DFT results

Compound, Space group, Case, experiment, Method, Result
Ni8SiSe15, Cm, -, -, r²SCAN, magnetic moment per atom 0.00 Bohr magnetons per atom
NbO(AsO4), P4/n, -, -, G₀W₀@r2SCAN, theoretical QP gap at the G0W0 level 5.35 eV
Bi3Sb2I2F13, Cc, -, -, r2SCAN+D4, density ρ 6.60 g cm⁻³; formation energy with respect to competing phases 32 meV per atom
fcc indium, -, -, "In (A6, I4/mmm): density 7.31 g/cm³ (298 K); In (I4/mmm): cohesive energy 244 kJ/mol (enthalpy of atomization)", r2SCAN+rVV10, density ρ 7.43 g cm⁻³; atomization energy per atom 2.65 eV/atom; Fermi-level density of states 0.432 per eV per atom
Sr7Nb2O12, R32, -, -, HSE, theoretical smallest direct gap 5.09 eV
Ga4Ge3O12, Pnma, -, -, HSE, atomic volume 11.6 A^3/atom
Ti2WNi, Fm-3m, "(110) surface, no spin", -, r²SCAN, surface formation energy 2.52 J m-2
Zr5Pb3O(10-12) surface, P6_3/mcm, -, -, r²SCAN, work function φ 3.93 eV
ZrIn26(101) surface, I4/mmm, -, -, GGA-PBEsol, work function φ 4.01 eV
scheelite gadolinium arsenate, -, -, -, r²SCAN, incompressibility 155 GPa
Na3AuGa4Si8O24, P2, (001) surface, -, r²SCAN, surface formation energy 1.02 J m-2
GaSn2Br5, Cmcm, (113) surface, -, r²SCAN, surface formation energy 0.03 J m-2
LiAc2TaO6, R-3, -, -, PBE0, atomic volume 13.2 A^3/atom
niobium diiodide, I-4m2, -, -, optB86b-vdW, atomic volume 39.8 A^3/atom
Ba12Zn11PdZr2S28, Fmm2, -, -, "r2SCAN, without spin-orbit coupling, averaged at 300 K, over all directions", ⟨m_h*⟩ 16.37 mₑ
La3In2Se5, Cmmm, -, -, rev-vdW-DF2, ΔE_f -1.42 eV/atom